First-principles data

* interstitial In in a-SiCN:H with 21 at.% H, q = +1, average of the lowest-energy sites of the cells: DFT-r2SCAN (remark: this method missed its lab check; the glass is a bond-switching model; the guest binds to a flaw of the glass in some cells) separation of the indium atom from its closest neighbor 2.63 angstrom